Simulation summary

Q: What does harmonic transition-state theory on RPBE//rev-vdW-DF2 give for the cleavage of one Cl atom from adsorbed SiClI to form SiI* and Cl* on the Sc/Si termination of ScSi(010) (axes chosen so that c < a < b) (remark: the saddle is mainly another motion than the bond's breaking)?
A: The log10 of the forward rate constant in s⁻¹ (200 °C) is 11.8, the log10 of the forward rate constant in s⁻¹ (300 °C) is 11.9, the log10 of the forward rate constant in s⁻¹ (400 °C) is 11.9 and the log10 of the backward rate constant in s⁻¹ (300 °C, per site at unit coverages) is -1.1.

Q: What does harmonic transition-state theory on r2SCAN+rVV10//rev-vdW-DF2 give for the reaction Rh(acac)(cod)* → Rh(cyclo[CH2CH2CHCHCH2CHCHCH])(acac)* + H* on Rh(211) precovered with 11.2 B per nm² (1.78 nm² cell, acac: acetylacetonate, cod: 1,5-cyclooctadiene) (remark: the same calculation in rev-vdW-DF2 missed its lab check on clean surfaces' barriers; the surface itself rearranges; the barrier may be far too high, as the path may not begin at the reactant's lowest pose; the slab's lower magnetic state isn't used; may be too fast, as any rise to the separated fragments isn't counted)?
A: The log10 of the forward rate constant in s⁻¹ (200 °C) is 4.8, the log10 of the forward rate constant in s⁻¹ (300 °C) is 6.2 and the log10 of the forward rate constant in s⁻¹ (400 °C) is 7.2.

Q: What does harmonic transition-state theory on optB88-vdW//rev-vdW-DF2 give for CH3C(CH2)O* dissociation to CH3C(CH)O* + H* at the (111) surface of platinum (remark: the same calculation in rev-vdW-DF2 missed its lab check on barriers)?
A: The log10 of the forward rate constant in s⁻¹ (200 °C) is 6.9, the log10 of the forward rate constant in s⁻¹ (300 °C) is 8.0, the log10 of the forward rate constant in s⁻¹ (400 °C) is 8.7 and the log10 of the backward rate constant in s⁻¹ (300 °C, per site at unit coverages) is 6.7.

Q: What does harmonic transition-state theory on r2SCAN+rVV10//rev-vdW-DF2 give for HCOOH* dissociating to CHOH* + O* on Ir(111) at 2.5 Me-amd/nm² (1.61 nm² cell, Me-amd: N,N'-dimethylacetamidinate) (remark: the same calculation in rev-vdW-DF2 missed its lab check on clean surfaces' barriers)?
A: The log10 of the forward rate constant in s⁻¹ (200 °C) is 2.0, the log10 of the forward rate constant in s⁻¹ (300 °C) is 3.5, the log10 of the forward rate constant in s⁻¹ (400 °C) is 4.5 and the log10 of the backward rate constant in s⁻¹ (300 °C, per site at unit coverages) is 7.8.

Task: estimate the harmonic transition-state theory on RPBE//rev-vdW-DF2 result for the surface reaction SiCl4* → SiCl3* + Cl* over MnP-structured RhSi(011), Si-terminated, axes b < a < c, with a preadsorbed F density of 10.1 per nm² (lateral cell area: 1.58 nm²) (remark: the surface itself rearranges; the layer rearranges into a lower form than its reference; the layer has a lower arrangement that the search missed; the saddle has no imaginary mode on a rigid slab; counts from the reactant's rearranged layer; the top may be too high, as its layer is in a higher form than the reactant's; may include a further rebuilding of the surface; the saddle is mainly another motion than the bond's breaking; may be too fast, as any rise to the separated fragments isn't counted; the reactant is unbound in this method, so this means little).
Answer: log10 of the forward rate constant in s⁻¹ (200 °C) -15.0, log10 of the forward rate constant in s⁻¹ (300 °C) -10.3 and log10 of the forward rate constant in s⁻¹ (400 °C) -6.9

Q: What does harmonic transition-state theory on rev-vdW-DF2 give for the reaction Cu(hfac)(cod)* → Cu(hfac)* + cod* on Al-terminated θ-CuAl2(001) precovered with 3.8 C2H5 per nm² (1.83 nm² cell, cod: 1,5-cyclooctadiene, hfac: hexafluoroacetylacetonate) (remark: this method missed its lab check on clean surfaces' barriers; the layer rearranges into a higher form than its reference, and a lower one may exist; an adsorbed state may be short-lived; it may split as it lands; the surface itself rearranges; may be too fast, as any rise to the separated fragments isn't counted; further bonds break past the saddle)?
A: The log10 of the forward rate constant in s⁻¹ (200 °C) is 8.5, the log10 of the forward rate constant in s⁻¹ (300 °C) is 9.4 and the log10 of the forward rate constant in s⁻¹ (400 °C) is 10.1.

Q: What does harmonic transition-state theory on optB88-vdW//rev-vdW-DF2 give for the reaction SiHCl* → SiH* + Cl* on Si/Ti-terminated Ti5Si3(0001) (remark: the same calculation in rev-vdW-DF2 missed its lab check on barriers; the program warned about an electronic state; no saddle, and the path may rise further)?
A: The log10 of the forward rate constant in s⁻¹ (200 °C) is 11.7, the log10 of the forward rate constant in s⁻¹ (300 °C) is 11.9, the log10 of the forward rate constant in s⁻¹ (400 °C) is 12.1 and the log10 of the backward rate constant in s⁻¹ (300 °C, per site at unit coverages) is 2.5.

Task: estimate the harmonic transition-state theory on rev-vdW-DF2 result for the reaction MoO2Br2* + B* → MoO2Br* + BBr* on Mo(110) precovered with 23.2 B per nm² (lateral cell area: 1.12 nm²) (remark: this method missed its lab check on clean surfaces' barriers; a ligand has nearly left the adsorbed molecule; may be too fast, as any rise to the separated fragments isn't counted).
Answer: log10 of the forward rate constant in s⁻¹ (200 °C, per site at unit coverages) 4.3, log10 of the forward rate constant in s⁻¹ (300 °C, per site at unit coverages) 5.8 and log10 of the forward rate constant in s⁻¹ (400 °C, per site at unit coverages) 6.8